Calculated properties

crystal	system	method	remark	mean length of the stretching bonds [Å]
Q³ α-cristobalite SiO₂(101) surface (4.9 SiOH nm⁻²)	band of the O-H stretch of OH bonded to Si (the higher in wavenumber of 2 such; one mode per cell) at the reacting site before the step La-O-H* + HfCl4 → La-O-HfCl3* + HCl (earlier: LaCp3 binds at O-H and loses Cp as CpH, then H2O replaces the grafted group's Cp with OH, releasing CpH (twice)), simulation cell of 1.6 nm²	DFT (PBEsol)	other bonds also changed, which the equation doesn't show	0.971